First-principles data

Q: What does r2SCAN+rVV10//rev-vdW-DF2 give for solid Pt(C10H5F7NO)2 (C10H5F7NO has SMILES [O-]C(=Cc1ccccn1)C(F)(F)C(F)(F)C(F)(F)F) (molecular solid, P21/c, 2 f.u. per primitive cell, assumed isostructural with the palladium analogue) (remark: the same calculation in rev-vdW-DF2 missed its lab check on differences between like compounds)?
A: The sublimation enthalpy at 298 K is 181.5 kJ/mol.

Q: What does r2SCAN-D4//rev-vdW-DF2 give for solid Pb(C6H12NS2)2 (C6H12NS2 has SMILES CCN(C(=S)[S-])C(C)C) (2 formula units per primitive cell of the C2/c molecular crystal) (remark: the same calculation in rev-vdW-DF2 missed its lab check on differences between like compounds)?
A: The sublimation enthalpy at 298 K is 152.6 kJ/mol.

Task: estimate the rev-vdW-DF2 result for solid C10H24Cl2GeN6 (SMILES CN(C)C(=[N][Ge]([Cl])([Cl])[N]=C(N(C)C)N(C)C)N(C)C) (4 formula units per primitive cell of the P21/c molecular crystal) (remark: this method missed its lab check on differences between like compounds; this functional's sublimation energies depend on the pseudopotentials).
Answer: sublimation enthalpy at 298 K 137.7 kJ/mol